r2SCAN predicts that Na₃Tl₂InO₆ (C2/m, #12) has an electron band mass of 0.29 mₑ.

r2SCAN+U gives Gd₅V₂O₁₂ (C2, #5) an electron band mass of 7.80 mₑ.

r2SCAN predicts that AgAl₅Se₈ (C2, #5) has an electron band mass of 0.26 mₑ.

r2SCAN+U predicts that double perovskite La₂NiMnO₆ (P2₁/c, #14) has an electron band mass of 1.30 mₑ.

r2SCAN+rVV10 predicts that C₁₀H₁₂MoO₂S₄ (P-1, #2) has an electron band mass of 5.30 mₑ.

r2SCAN+U gives BiCrF₅ (C2/c, #15) an electron band mass of 2.00 mₑ.

r2SCAN+rVV10 predicts that RbH₂Cl (Pmmn, #59) has an electron band mass of 0.86 mₑ.

r2SCAN+rVV10 predicts that C₁₂H₁₂N₂O₅ (P-1, #2) has an electron band mass of 7.60 mₑ.

r2SCAN+rVV10 predicts that CsRa₂I₅ (Immm, #71) has an electron band mass of 0.67 mₑ.

r2SCAN+rVV10 predicts that La₂Zr₂O₅Te₂ (I4/mmm, #139) has an electron band mass of 0.83 mₑ.

r2SCAN+rVV10 gives CsIn2AcBr6 (R3) an electron band mass of 1.30 mₑ.

r2SCAN+U predicts that MgV3O6 (P1) has an electron band mass of 4.70 mₑ.

r2SCAN predicts that Ba4GaON3 (Pbca) has an electron band mass of 0.89 mₑ.

r2SCAN gives Ba₃ZnNp₂O₉ (P-3m1, #164) an electron band mass of 4.10 mₑ.

r2SCAN+U predicts that LiMnPaO₅ (C2/c, #15) has an electron band mass of 2.90 mₑ.

r2SCAN predicts that KBa₂IO₆ (R-3, #148) has an electron band mass of 0.66 mₑ.